Relaxed structures from a DFT study of these cases:
- the reaction Si(dmae)* + Hdmae(g) → Si(dmae)2* + H* (on O) (dmae = 2-dimethylaminoethoxide) at a top Si atom (originally bonded to 4 O) on amorphous SiO2 with 1.4 free OH per nm²
- a top Si atom (originally bonded to 4 O) carrying 1 dmae (the surface has 1 H on its O atoms; dmae = 2-dimethylaminoethoxide) on amorphous SiO2 with 1.4 free OH per nm²
- a top Si atom (originally bonded to 4 O) carrying 2 dmae (the surface has 2 H on its O atoms; dmae = 2-dimethylaminoethoxide) on amorphous SiO2 with 1.4 free OH per nm²

They can include metastable forms and reference structures, such as a clean host or a free molecule. Learned potentials proposed many of the starting structures, and made any amorphous part.

A slab (C8H30N2O60Si29), relaxed in r2SCAN+rVV10 with the first 34 atoms held:
129
Lattice="12.0481 0 0 -0.1842 12.0409 0 0 0 30" pbc="T T F"
H 6.495 8.504 6
H 1.397 2.37 6.221
H 5.891 4.253 6.189
H 11.44 11.547 6.235
O 0.269 11.591 6.618
O 0.771 2.226 6.933
O 8.161 3.645 7.092
H 10.633 4.226 7.212
Si 6.606 3.958 7.436
Si 6.571 8.685 7.449
Si 0.771 0.764 7.654
O 7.192 10.182 7.744
H 2.94 4.14 7.884
Si 9.444 3.98 8.027
O 5.941 2.668 8.148
O 7.549 7.546 8.092
O 5.076 8.57 8.086
O 2.237 0.405 8.21
O 6.488 5.182 8.481
O 9.145 0.083 8.704
O 11.695 0.874 8.784
O 9.067 5.368 8.81
O 3.884 10.753 8.875
O 9.703 2.679 8.951
Si 7.654 6.183 8.968
Si 7.948 10.878 9.001
Si 3.326 0.06 9.346
Si 10.2 1.178 9.301
Si 4.285 9.267 9.312
O 8.806 9.659 9.647
O 2.968 8.441 9.835
O 6.863 11.426 10.101
O 5.329 9.28 10.562
O 2.308 11.819 10.685
Si 2.996 4.279 9.377
Si 5.355 2.481 9.62
O 3.064 5.873 9.559
O 4.481 1.135 9.65
O 4.364 3.682 10.023
O 1.762 3.647 10.243
O 6.714 2.514 10.476
O 7.37 6.41 10.555
Si 2.894 7.047 10.624
O 10.37 1.052 10.892
Si 9.154 9.475 11.248
O 1.47 6.913 11.35
O 10.636 10.004 11.584
O 9.119 3.181 11.742
O 4.15 7.1 11.662
Si 7.102 11.566 11.691
Si 7.661 2.482 11.756
O 11.741 3.114 11.814
Si 1.287 3.331 11.778
O 9.03 7.934 11.793
Si 5.052 8.429 11.938
O 8.047 0.919 12.026
Si 10.425 2.212 12.036
Si 7.706 6.995 12.023
O 8.036 10.313 12.071
Si 2.014 0.294 12.158
O 2.014 1.938 12.254
H 10.869 6.808 12.496
O 6.465 7.924 12.541
O 0.335 11.8 12.491
O 1.584 4.667 12.708
Si 1.005 6.21 12.736
O 5.807 11.708 12.652
O 11.427 6.063 12.754
O 6.764 3.075 12.937
Si 11.279 10.68 12.931
O 4.265 9.366 12.962
O 7.929 5.891 13.193
O 2.882 11.708 13.23
O 10.396 1.513 13.473
O 0.07 9.49 13.663
O 10.044 11.203 13.842
O 1.493 7.241 13.897
H 10.934 4.841 13.958
Si 3.619 10.457 13.963
Si 6.053 11.991 14.276
Si 9.321 0.536 14.359
Si 7.047 2.678 14.483
O 7.646 11.678 14.524
H 6.251 7.411 14.63
Si 1.156 8.698 14.581
O 8.47 1.994 14.741
H 3.207 3.931 14.723
O 5.95 1.489 14.792
O 10.841 4.316 14.776
Si 7.558 5.637 14.788
O 2.492 9.621 14.78
O 4.853 11.048 14.886
O 7.011 4.139 15.196
O 6.401 6.675 15.231
H 1.783 3.047 15.28
H 3.652 6.1 15.476
C 2.579 3.728 15.59
O 8.911 5.896 15.648
H 11.845 11.954 15.645
H 10.898 2.333 15.685
H 10.768 10.586 15.999
N 2.002 4.97 16.08
Si 10.268 5.108 16.062
O 0.552 8.49 16.06
N 10.054 0.467 16.176
H -0.036 7.717 16.182
C 11.046 11.592 16.291
H 3.2 3.223 16.354
C 3.053 5.931 16.371
C 10.544 1.841 16.589
O 11.314 6.207 16.684
H 2.627 6.888 16.674
H 8.566 2.732 16.823
H 8.586 10.981 16.853
H 0.562 3.824 17.016
H 8.125 0.574 17.056
C 8.835 12.003 17.125
C 1.173 4.702 17.238
H 3.73 5.577 17.17
H 11.393 1.686 17.258
C 9.542 2.753 17.299
O 10.066 4.066 17.298
H 11.386 11.599 17.327
C 0.258 5.835 17.665
H 0.826 6.743 17.871
H 1.786 4.441 18.127
H 9.238 12.031 18.138
H 9.424 2.466 18.346
H 11.792 5.535 18.581

A slab (C8H30N2O60Si29), relaxed in r2SCAN+rVV10 with the first 34 atoms held:
129
Lattice="12.0481 0 0 -0.1842 12.0409 0 0 0 30" pbc="T T F"
H 6.495 8.504 6
H 1.397 2.37 6.221
H 5.891 4.253 6.189
H 11.44 11.547 6.235
O 0.269 11.591 6.618
O 0.771 2.226 6.933
O 8.161 3.645 7.092
H 10.633 4.226 7.212
Si 6.606 3.958 7.436
Si 6.571 8.685 7.449
Si 0.771 0.764 7.654
O 7.192 10.182 7.744
H 2.94 4.14 7.884
Si 9.444 3.98 8.027
O 5.941 2.668 8.148
O 7.549 7.546 8.092
O 5.076 8.57 8.086
O 2.237 0.405 8.21
O 6.488 5.182 8.481
O 9.145 0.083 8.704
O 11.695 0.874 8.784
O 9.067 5.368 8.81
O 3.884 10.753 8.875
O 9.703 2.679 8.951
Si 7.654 6.183 8.968
Si 7.948 10.878 9.001
Si 3.326 0.06 9.346
Si 10.2 1.178 9.301
Si 4.285 9.267 9.312
O 8.806 9.659 9.647
O 2.968 8.441 9.835
O 6.863 11.426 10.101
O 5.329 9.28 10.562
O 2.308 11.819 10.685
Si 2.99 4.278 9.378
Si 5.353 2.483 9.62
O 3.046 5.871 9.57
O 4.48 1.137 9.651
O 4.361 3.685 10.021
O 1.758 3.637 10.238
O 6.709 2.521 10.481
O 7.376 6.409 10.556
Si 2.894 7.05 10.632
O 10.368 1.048 10.891
Si 9.154 9.479 11.247
O 1.481 6.93 11.379
O 10.636 10.015 11.571
O 9.123 3.177 11.744
O 4.159 7.099 11.659
Si 7.099 11.568 11.691
Si 7.662 2.485 11.758
O 11.742 3.105 11.818
Si 1.287 3.327 11.776
O 9.037 7.938 11.792
Si 5.06 8.428 11.939
O 8.043 0.92 12.024
Si 10.425 2.204 12.039
Si 7.717 6.994 12.024
O 8.033 10.314 12.07
Si 2.015 0.296 12.157
O 2.021 1.939 12.257
H 10.876 6.807 12.502
O 6.472 7.917 12.544
O 0.332 11.811 12.486
O 5.802 11.715 12.65
O 1.588 4.663 12.702
O 11.432 6.058 12.754
Si 1.01 6.207 12.754
O 6.773 3.081 12.945
Si 11.28 10.684 12.919
O 4.274 9.363 12.966
O 7.959 5.893 13.193
O 2.879 11.704 13.228
O 10.393 1.494 13.469
O 0.081 9.492 13.633
O 10.044 11.189 13.838
H 10.951 4.771 13.888
O 1.479 7.236 13.93
Si 3.62 10.456 13.961
Si 6.05 11.997 14.273
Si 9.319 0.519 14.358
Si 7.066 2.682 14.488
H 3.585 4.401 14.468
O 7.64 11.669 14.515
Si 1.146 8.711 14.579
O 8.479 1.981 14.747
O 10.863 4.24 14.703
H 6.318 7.41 14.657
O 5.959 1.496 14.795
Si 7.632 5.637 14.797
O 2.492 9.619 14.778
O 4.849 11.056 14.885
H 3.6 6.067 15.07
O 7.062 4.145 15.201
H 1.983 2.86 15.26
C 3.433 5.026 15.35
O 6.513 6.7 15.277
O 9.009 5.868 15.631
H 10.941 2.254 15.676
H 11.808 11.84 15.686
N 2.073 4.856 15.842
Si 10.368 5.058 16.004
H 10.674 10.513 16.013
H 4.189 4.752 16.106
O 0.514 8.54 16.053
N 10.029 0.427 16.181
C 1.832 3.464 16.157
H -0.02 7.732 16.19
C 10.984 11.507 16.315
H 0.803 3.322 16.484
C 10.568 1.783 16.584
O 11.469 6.127 16.58
H 2.128 6.748 16.663
H 8.625 2.751 16.804
H 2.508 3.084 16.948
H 8.504 10.994 16.866
H 8.096 0.612 17.038
C 1.85 5.739 16.97
C 8.785 12.012 17.125
H 11.41 1.604 17.256
C 9.601 2.74 17.279
O 10.181 4.03 17.253
H 11.305 11.498 17.357
C 0.441 5.754 17.536
H 2.505 5.477 17.829
H 0.177 4.791 17.973
H 9.363 0.001 18.142
H 9.474 2.477 18.332
H 0.411 6.5 18.333

A slab (C8H30N2O60Si29), relaxed in r2SCAN+rVV10 with the first 34 atoms held:
129
Lattice="12.0481 0 0 -0.1842 12.0409 0 0 0 30" pbc="T T F"
H 6.495 8.504 6
H 1.397 2.37 6.221
H 5.891 4.253 6.189
H 11.44 11.547 6.235
O 0.269 11.591 6.618
O 0.771 2.226 6.933
O 8.161 3.645 7.092
H 10.633 4.226 7.212
Si 6.606 3.958 7.436
Si 6.571 8.685 7.449
Si 0.771 0.764 7.654
O 7.192 10.182 7.744
H 2.94 4.14 7.884
Si 9.444 3.98 8.027
O 5.941 2.668 8.148
O 7.549 7.546 8.092
O 5.076 8.57 8.086
O 2.237 0.405 8.21
O 6.488 5.182 8.481
O 9.145 0.083 8.704
O 11.695 0.874 8.784
O 9.067 5.368 8.81
O 3.884 10.753 8.875
O 9.703 2.679 8.951
Si 7.654 6.183 8.968
Si 7.948 10.878 9.001
Si 3.326 0.06 9.346
Si 10.2 1.178 9.301
Si 4.285 9.267 9.312
O 8.806 9.659 9.647
O 2.968 8.441 9.835
O 6.863 11.426 10.101
O 5.329 9.28 10.562
O 2.308 11.819 10.685
Si 2.998 4.28 9.376
Si 5.355 2.481 9.619
O 3.061 5.872 9.564
O 4.48 1.136 9.653
O 4.366 3.683 10.024
O 1.766 3.639 10.239
O 6.715 2.512 10.478
O 7.356 6.394 10.553
Si 2.881 7.049 10.626
O 10.374 1.057 10.894
Si 9.147 9.473 11.249
O 1.455 6.914 11.341
O 10.626 10.016 11.585
O 9.125 3.186 11.747
O 4.133 7.103 11.669
Si 7.101 11.573 11.69
Si 7.666 2.486 11.753
O 11.752 3.116 11.822
Si 1.299 3.331 11.775
O 8.993 7.95 11.777
Si 5.058 8.419 11.936
O 8.053 0.924 12.032
Si 10.433 2.217 12.036
Si 7.714 6.987 12.012
O 8.032 10.324 12.075
Si 2.009 0.291 12.155
O 2.02 1.935 12.261
O 0.327 11.807 12.488
O 6.454 7.888 12.553
O 5.801 11.732 12.646
O 1.617 4.66 12.711
O 11.395 6.089 12.661
Si 0.952 6.194 12.701
O 6.769 3.075 12.938
Si 11.27 10.684 12.926
O 4.286 9.375 12.956
H 11.029 5.394 13.225
O 7.943 5.865 13.17
O 2.868 11.7 13.235
O 10.395 1.535 13.485
O 0.06 9.517 13.695
O 10.036 11.221 13.836
O 1.438 7.209 13.897
Si 3.616 10.448 13.954
Si 9.311 0.541 14.349
Si 6.04 12.003 14.268
Si 7.049 2.686 14.484
O 7.633 11.693 14.52
Si 1.143 8.683 14.566
H 6.443 7.424 14.721
O 5.946 1.502 14.801
O 8.474 2.007 14.757
H 2.668 3.083 14.799
Si 7.688 5.601 14.771
O 2.497 9.586 14.758
O 11.333 4.368 14.932
H 3.259 5.368 14.905
O 4.84 11.06 14.882
H 0.267 4.449 15.144
O 7.022 4.152 15.192
O 6.704 6.745 15.353
O 9.131 5.68 15.518
H 10.916 2.276 15.722
H 11.802 11.871 15.677
H 1.385 2.425 15.825
C 2.23 3.117 15.796
C 2.887 5.409 15.927
H 10.682 10.533 15.989
N 1.766 4.478 16.076
Si 10.465 5.032 16.136
H 2.566 6.428 16.129
O 0.59 8.473 16.072
N 10.018 0.434 16.186
H -0.008 7.719 16.222
C 10.983 11.524 16.306
H 2.987 2.784 16.522
C 10.537 1.786 16.618
H 3.707 5.146 16.613
H 8.597 2.759 16.823
H 8.501 10.978 16.831
O 11.406 6.17 16.855
H 8.083 0.586 17.043
C 8.775 11.99 17.117
H 11.376 1.604 17.295
C 9.558 2.722 17.326
H 11.305 11.504 17.348
O 10.142 4.011 17.371
C 1.192 4.545 17.422
H 0.523 3.691 17.539
C 0.43 5.824 17.752
H 1.099 6.685 17.759
H 9.166 11.997 18.136
H 1.98 4.442 18.19
H 9.4 2.416 18.362
H 0.015 5.705 18.757

A slab (C8H30N2O60Si29), relaxed in r2SCAN+rVV10 with the first 34 atoms held:
129
Lattice="12.0481 0 0 -0.1842 12.0409 0 0 0 30" pbc="T T F"
H 6.495 8.504 6
H 1.397 2.37 6.221
H 5.891 4.253 6.189
H 11.44 11.547 6.235
O 0.269 11.591 6.618
O 0.771 2.226 6.933
O 8.161 3.645 7.092
H 10.633 4.226 7.212
Si 6.606 3.958 7.436
Si 6.571 8.685 7.449
Si 0.771 0.764 7.654
O 7.192 10.182 7.744
H 2.94 4.14 7.884
Si 9.444 3.98 8.027
O 5.941 2.668 8.148
O 7.549 7.546 8.092
O 5.076 8.57 8.086
O 2.237 0.405 8.21
O 6.488 5.182 8.481
O 9.145 0.083 8.704
O 11.695 0.874 8.784
O 9.067 5.368 8.81
O 3.884 10.753 8.875
O 9.703 2.679 8.951
Si 7.654 6.183 8.968
Si 7.948 10.878 9.001
Si 3.326 0.06 9.346
Si 10.2 1.178 9.301
Si 4.285 9.267 9.312
O 8.806 9.659 9.647
O 2.968 8.441 9.835
O 6.863 11.426 10.101
O 5.329 9.28 10.562
O 2.308 11.819 10.685
Si 2.985 4.293 9.375
Si 5.35 2.499 9.622
O 2.969 5.878 9.632
O 4.473 1.15 9.659
O 4.368 3.714 10.011
O 1.763 3.578 10.188
O 6.708 2.549 10.49
O 7.367 6.426 10.541
Si 2.818 7.073 10.686
O 10.416 1.083 10.887
Si 9.18 9.488 11.243
O 1.417 6.895 11.493
O 10.668 10.019 11.578
Si 7.692 2.517 11.744
O 9.158 3.21 11.739
O 4.09 7.145 11.709
Si 7.138 11.599 11.683
O 11.796 3.173 11.835
Si 1.355 3.335 11.751
O 9.018 7.97 11.789
O 8.089 0.952 11.988
Si 10.481 2.255 12.013
Si 7.708 7.02 12.004
Si 5.052 8.442 11.953
O 8.091 10.367 12.079
Si 2.068 0.311 12.16
O 2.059 1.944 12.248
O 6.463 7.927 12.521
O 0.397 11.809 12.506
O 1.816 4.639 12.638
O 5.879 11.761 12.689
Si 11.349 10.679 12.908
O 6.818 3.09 12.954
Si 1.209 6.154 12.951
O 4.312 9.426 12.976
O 7.943 5.871 13.111
O 2.97 11.777 13.221
O 10.468 1.516 13.429
O 11.744 5.846 13.499
O 0.142 9.497 13.654
O 10.129 11.208 13.847
O 1.741 7.351 13.945
H 4.264 5.037 13.994
Si 3.7 10.533 13.972
Si 6.319 0.001 14.307
Si 9.424 0.551 14.341
Si 7.166 2.716 14.49
H 3.047 3.138 14.61
Si 1.269 8.781 14.591
H 9.395 8.858 14.585
O 7.735 11.679 14.561
O 8.572 1.992 14.705
Si 8.013 5.571 14.722
H 8.23 9.839 14.687
O 6.067 1.537 14.847
H 3.975 6.598 14.78
O 2.555 9.759 14.818
Si 11.195 5.261 14.91
C 4.001 5.52 14.938
O 4.926 11.116 14.912
O 9.609 5.483 15.048
O 11.533 3.674 15.085
O 8.567 9.002 15.055
O 7.269 4.176 15.194
H 11.992 1.35 15.355
N 2.688 5.044 15.377
H 7.641 7.615 15.442
C 2.753 3.599 15.553
O 7.295 6.708 15.592
H 4.785 5.296 15.676
H 1.777 3.199 15.824
H 11.524 11.065 15.841
H 9.802 3.062 16.009
N 10.217 0.517 16.127
O 0.632 8.583 16.064
C 11.328 1.539 16.199
C 10.875 2.995 16.154
O 11.921 6.033 16.168
H 0.2 7.715 16.188
H 3.492 3.31 16.322
H 9.938 10.443 16.325
H 2.466 6.807 16.445
C 10.66 11.241 16.471
C 2.309 5.738 16.598
H 8.699 1.717 17.022
C 0.882 5.501 17.048
H 11.868 1.324 17.124
H 11.112 3.477 17.109
C 9.206 0.775 17.194
H 0.712 4.435 17.195
H 8.294 12.008 17.175
H 2.956 5.439 17.447
H 10.978 11.278 17.514
H 0.737 6 18.009
H 9.714 0.789 18.16
